Simulation summary

V_O with added N near the a-HfO2/a-In2O3 interface, 1.3 angstroms inside the In2O3 (amorphous) from interface 1 | HISS (remark: one site in one model; a nearby site is lower; a lower state of another sort isn't counted; a lower structure may be missing; the passivant doesn't stay bonded at the defect; includes a wider rearrangement of the stack; an unsure charge correction; not checked against measurements) | energy released on binding a free N atom, with the Fermi level at the valence-band maximum of amorphous In2O3 10.22 eV | E_bind of N (isolated-atom reference, positive = stable against loss of the atom), EF at mid-gap of amorphous In2O3 5.77 eV
silicon, Sb_{Si}-Au_{Si} pair, charge +1, spin 1/2, about Cs symmetry, nucleus: Si with 3 Si at 2.32 to 2.35 Å and 1 Au at 2.42 Å, with the most spin | HSE06 (remark: the ground state is unsure; the isotropic part lacks core polarization) | ²⁹Si principal hyperfine coupling constant (smallest in magnitude) -52.2 MHz | ²⁹Si hyperfine parameter A2 (principal values ordered by magnitude) -52.5 MHz | largest-magnitude principal value of the ²⁹Si hyperfine tensor -154 MHz
non-crystalline In–Ga–Zn oxide with [In]:[Ga]:[Zn] = 2:1:1, O vacancy with one H 2.4 Å away (charge 0; as H on metal; the missing O was bonded to 1 In and 2 Ga; the metals nearest to the vacant site are In at 1.8 Å, In at 2.4 Å, Ga at 2.6 Å, Zn at 3.0 Å and Ga at 3.5 Å) | r²SCAN (remark: not checked against measurements; a learned potential made the glass; this form is never the stable one in HSE06) | rms EPR linewidth ΔB_rms (whole pattern, In, Ga and H hyperfine structure) 574.9 mT | standard deviation σ of the entire In, Ga and H hyperfine pattern in ESR after removing the nucleus with the largest contribution 4.6 mT | PR_spin (fraction of cell, ≈170 atoms) 0.026
individual Mn adatom on Cu(100) at +1.5% (tensile) in-plane biaxial strain | RPBE (remark: not checked against measurements) | lowest hopping diffusion barrier 0.440 eV | exchange diffusion barrier with a surface atom 0.585 eV
oxidation of the Si-C bond in the SiC-or-SiCO model cluster SiF3-CH2SiH3 by H2O2 in water, 3 additional explicit water molecules, 1 M etchant, stepwise oxidation | PBE0-D3(BJ)/SMD//B3LYP-D4 (remark: this method missed its lab check; in ωB97M-V/SMD it lies below a neighboring minimum, so is no barrier from that side) | ΔG_TS1 referenced to the separate reactants (Si–O bond making and H transfer, T = 25 °C) 44.5 kJ/mol
palladium silicide (space group #189), vacancy-mediated beryllium diffusion, occupying the Pd lattice site, associated with a missing Pd atom | optB86b-vdW on r2SCAN geometries (remark: not checked against measurements) | binding energy of the solute–vacancy pair (positive values mean binding) 0.13 eV
vanadium nitride (space group #187), vacancy-mediated lanthanum diffusion, occupying the V lattice site, associated with a missing V atom | PBEsol on r2SCAN geometries (remark: the same calculation in r2SCAN missed its lab check; a structure wasn't relaxed in its final electronic state) | activation energy for diffusion with a frozen-in vacancy concentration 1.39 eV
Ni2Al3 (space group #164), migration of the iodine interstitial, in its equilibrium configuration I kicks out a host Al atom and occupies its site | RPBE on rescaled r2SCAN geometries (remark: not checked against measurements; the lowest interstitial has a host atom off its site, which may take a high barrier to reach; in the undisturbed crystal it would dissolve less, bind to vacancies much more strongly and perhaps move faster; reaching this path from the most stable site may cost more) | migration energy Em along [001] excluding zero-point energy 1.19 eV | diffusion barrier along [001] with r2SCAN zero-point correction 1.18 eV